DFT results

compound; symmetry; system; functional; result
Zr2PtSi2Ge; Pmn2_1; (100) surface, 8.1 Å film; r²SCAN+SOC; mean density of states in a window of roughly ±0.2 eV centred on E_F 0.475 states/eV per atom
Nb4CrN5; I4/m; (110) surface, 9.7 Å film; PBEsol; "mean density of states in a window of roughly ±0.2 eV centred on E_F 0.507 states/eV per atom; spin polarization near the Fermi level 2.55 %; largest on-site spin moment 1.516 μ_B"
Mg3Pd2In; P4/mmm; (110) surface, 8.7 Å film; HSE06; mean density of states in a window of roughly ±0.2 eV centred on E_F 0.362 states/eV per atom
CoZnSn; Ama2; -; HSE06; mean density of states in a window of roughly ±0.2 eV centred on E_F 0.357 states/eV per atom
ScHfZnIn; P4mm; -; r²SCAN; "mean density of states in a window of roughly ±0.2 eV centred on E_F 0.652 states/eV per atom; mean Fermi velocity ⟨v_F⟩ 2.608 10⁵ m/s"
YScIrNi; F-43m; -; rev-vdW-DF2; "mean density of states in a window of roughly ±0.2 eV centred on E_F 0.542 states/eV per atom; mean Fermi velocity ⟨v_F⟩ 5.742 10⁵ m/s"
TiRh2Al3; P4/mmm; (110) surface, 8.3 Å film; r²SCAN+SOC; mean density of states in a window of roughly ±0.2 eV centred on E_F 0.609 states/eV per atom
SrLa5In6; Immm; (100) surface, 8.3 Å film; HSE06; mean density of states in a window of roughly ±0.2 eV centred on E_F 0.740 states/eV per atom
TiPt2; -; film with its surfaces parallel to the (010) planes, about 8 Å thick, with Ag for the outermost Pt; HSE06; "mean density of states in a window of roughly ±0.2 eV centred on E_F 0.397 states/eV per atom; spin polarization near the Fermi level 12.70 %; largest on-site spin moment 1.068 μ_B"
BaZrIr; P4/nmm; (100) surface, 11.7 Å film; optB88-vdW; mean density of states in a window of roughly ±0.2 eV centred on E_F 1.196 states/eV per atom
Nb; Cccm; -; HSE06; mean density of states in a window of roughly ±0.2 eV centred on E_F 0.771 states/eV per atom
MoNi2Cu; P4/mmm; -; HSE06; "mean density of states in a window of roughly ±0.2 eV centred on E_F 0.481 states/eV per atom; mean Fermi velocity ⟨v_F⟩ 5.180 10⁵ m/s"